Calculated properties

When a surface Ti atom (bonded to 5 O, and to Cl of the adsorbate; 0.8 Å below the adsorbate-free surface's top heavy atom; one of 2 alike) beside intact adsorbed SiH2Cl2 on bare TiO$_2$ anatase (101) surface (adsorbate coverage of 0.86 per nm²) is calculated with r2SCAN on r2SCAN+rVV10 geometries (remark: at best metastable, as a reacted form is lower), the Bader charge of Ti (ground state) is 2.26 e and the Bader charge of Ti (with the core hole, counting its charge) is 2.06 e. When a Ti atom (bonded to 6 N at 1.77 to 2.41 Å; bonded to the added N; in the electrode's outer plane) at N on O's site (1.9 Å into the amorphous Al2O3 from the electrode's outer plane) in a stack of amorphous Al$_2$O$_3$ capacitor with TiN(001) electrodes and 5.2 excess O atoms per nm² is calculated with DFT-r2SCAN (remark: one small model of the interface; the stack has a lower, rebuilt form), the Bader charge of Ti (ground state) is 1.97 e. We ran DFT-r2SCAN on an extra Ti atom in amorphous In2O3 (charge +4, mean over cells) (remark: a learned potential made the glass) and found that its Bader charge of Ti (at the transition state of migration) is 2.24 e, its net spin moment (at the transition state of migration) is 0.0 μB, its distance from Ti to its nearest atom (at the transition state of migration) is 1.83 Å and its strain energy of the glass (at the transition state of migration) is 8.02 eV. We ran DFT-r2SCAN on a Ti atom (bonded to 3 O at 2.04 to 2.20 Å and 3 N at 2.07 to 2.14 Å; bonded to the added O; in the electrode's outer plane that the polarization points away from) at interstitial O (1.5 Å into the orthorhombic Hf0.5Zr0.5O2 from the electrode's outer plane that the polarization points away from) in a stack of orthorhombic Hf$_{0.5}$Zr$_{0.5}$O$_2$ sandwiched between two TiN(111) electrodes with 5.6 extra O/nm² (remark: one small model of the interface; the oxide has a head-to-head domain wall; includes a wider rearrangement of the stack; atoms move off their sites) and found that its Bader charge of Ti (ground state) is 1.85 e. When the titanium-carbon pair (TiSi–CSi) in beta-Si$_3$N$_4$ (charge 0, atom: Ti with 4 N at 1.88 to 1.92 Å, part of the defect) is calculated with DFT-r2SCAN, the Bader charge of Ti (ground state) is 2.04 e.